Calculated properties

| Formula | Space group | System | Theory | Result |
|---|---|---|---|---|
| alpha-Ga2O3 | R-3c, #167 | nitrogen substitutional on oxygen (N_O), charge -1 | PBEsol | nearest-neighbor N–Ga distance (2 Ga atoms) 1.89 Å; radial force constant k_r between N and each of its 2 nearest Ga neighbours 11.5 eV/Å²; d(N–Ga) for the 3rd–4th nearest Ga atoms 1.97 Å; radial force constant per pair for the 3rd to 4th shortest N–Ga distances 6.8 eV/Å² |
| GaP | - | nitrogen substitutional on phosphorus (N_P), neutral | r2SCAN | nearest-neighbor N–Ga distance (4 Ga atoms) 2.06 Å; radial force constant k_r between N and each of its 4 nearest Ga neighbours 4.3 eV/Å² |